Simulation summary

Compound & Space group & Method & Result \\
\hline
intermetallic WMo₂ & Fmmm, No. 69 & MACE-MPA-0 (machine-learned potential) & average volume per atom 15.8 Å3/atom \\
intermetallic TiNi₂Al₃ & P3̄m1, No. 164 & r2SCAN+rVV10 & D(E) averaged from about 0.2 eV below to about 0.2 eV above EF 0.777 states/eV per atom \\